First-principles data

Formula & Space group & System & Method & Result \\
\hline
SnSeCNF & Pnma, #62 & - & optPBE-vdW & cell volume per atom 21.5 Å3/atom \\
pyrochlore gadolinium titanate & - & lanthanum dopant on a gadolinium site, on 1 of 8 sublattice sites & PBEsol & total magnetic moment per cell 49 μB; maximum site-projected spin moment 6.749 μB \\
TaAg8 & I4/mmm & - & PBEsol & D(E) averaged from about 0.4 eV below to about 0.4 eV above E_F 0.622 states/eV per atom \\
Ru-Rh-Ga compound RuRh2Ga3 & P-3m1, #164 & - & PBEsol & calculated VBM–CBM gap 0.00 eV \\
Sc3Ir2Zn & P4/mmm & (101) surface, 6.1 Å film & HSE06 & work function Φ 3.50 eV \\
scandium copper zinc silicide Sc3CuZn3Si2 & P-62m, #189 & - & PET-OMat-S (machine-learned potential) & C44 87.65 GPa; Hill-averaged Poisson ratio 0.220; longitudinal acoustic velocity (polycrystalline average) 5.977 km s⁻¹; speed of sound (shear waves, polycrystal) 3.582 km s⁻¹; Θ_D (elastic) 463.4 K \\
GeSi13 & Cm, #8 & - & r2SCAN & cell length a 16.80 Å; lattice parameter b 3.858 Å; unit cell dimension c 9.444 Å; conventional unit-cell parameter β 112.0 ° \\
Cu5AgO2 & Cm & - & PBEsol & K_0 124 GPa \\